Calculated properties

formula	space group	theory	remark	result
SrAg<sub>4</sub>P<sub>2</sub>	R-3m, No. 166	r2SCAN	without LO-TO splitting	highest phonon wavenumber at q = 0 (without LO–TO splitting) 235 1/cm
SrAuAs	P6<sub>3</sub>/mmc, No. 194	N12	-	computed energy band gap 0.00 eV